HSE06 gives the O–Cl complex (O_i–Cl_O) in baddeleyite (ZrO2) (charge -2, spin 1/2, on the O site with 3 Zr at a mean 2.09 Å, about C1 symmetry, nucleus: Zr with 6 O at 2.11 to 2.28 Å and 1 Cl at 2.48 Å, with the most spin) (remark: hardly checked against measurements for such a metal; the orbital term is left out, and may be large; the isotropic part lacks core polarization) an axial hyperfine parameter b of ⁹¹Zr (defined by A∥ = a + 2b) of 11.4 MHz.